Calculated properties

optB86b-vdW predicts that a (1 0 0)-oriented surface of P2Ru2Sc (I4/mmm) (4.0 Å thick layer) (remark: doubtful: it includes the strain energy of another functional's geometry) has a surface energy of 2.2 J/m2.

PET-OMat-S (machine-learned potential) gives a (1 1 0)-oriented surface of AlAu2Sc (Fm-3m) (6.9 Å thick layer) a surface energy of 1.0 J/m2.

DFT (r2SCAN) gives a (11-20)-oriented surface of Cd5SSeTe3 (R3m) (4.4 Å thick layer) a surface energy of 0.2 J/m2.

DFT (LDA) predicts that a (11-20)-oriented surface of CNb2Sb (R-3m) (11.4 Å thick layer) (remark: doubtful: it includes the strain energy of another functional's geometry) has a surface energy of 2.3 J/m2.

r2SCAN+rVV10 predicts that a (1 1 0)-oriented surface of HfNiRhSn (F-43m) (6.7 Å thick layer) has a surface energy of 1.7 J/m2.

DFT (PBEsol) predicts that the (11-20) surface of BeZnTe2 (P3m1) (4.1 Å film) has a surface energy of 0.3 J/m2.

HSE12s gives a (10-10)-oriented surface of La2Sr (P-3m1) (6.6 Å thick layer) (remark: doubtful: it includes the strain energy of another functional's geometry) a surface energy of 0.6 J/m2.

PET-MAD-S 1.6 (machine-learned potential) gives a (1 1 0)-oriented surface of Mg3SnZn2 (P4/mmm) (9.4 Å thick layer) a surface energy of 0.7 J/m2.

hybrid DFT (HSE06) gives a (1 0 1)-oriented surface of CuHf5Zn4 (P4/mmm) (9.5 Å thick layer) (remark: doubtful: it includes the strain energy of another functional's geometry) a surface energy of 2.1 J/m2.

DFT (PBEsol) gives a (1 1 0)-oriented surface of Ag2AlCu (P4mm) (6.4 Å thick layer) a surface energy of 1.2 J/m2.

BEEF-vdW gives a (10-10)-oriented surface of Cu2Pt3 (P-3m1) (4.7 Å thick layer) (remark: doubtful: it includes the strain energy of another functional's geometry) a surface energy of 1.8 J/m2.

r2SCAN+D3(BJ) predicts that a (1 1 0)-oriented surface of dilithium metasilicate (Cmc21) (4.7 Å thick layer) (remark: doubtful: it includes the strain energy of another functional's geometry) has a surface energy of 1.3 J/m2.

DFT (r2SCAN) gives a (11-20)-oriented surface of HgMgTe2 (R3m) (9.2 Å thick layer) a surface energy of 0.3 J/m2.

TM gives a (10-10)-oriented surface of KRhTe2 (P-3m1) (17.7 Å thick layer) (remark: doubtful: it includes the strain energy of another functional's geometry) a surface energy of 0.5 J/m2.

BEEF-vdW predicts that a (1 1 0)-oriented surface of GeNi2SiTa2 (Pmc21) (9.8 Å thick layer) (remark: doubtful: it includes the strain energy of another functional's geometry) has a surface energy of 2.5 J/m2.

DFT (r2SCAN) predicts that the (010) surface of Ag2HgSiS3Se (Cm) (3.9 Å film) has a surface energy of 0.4 J/m2.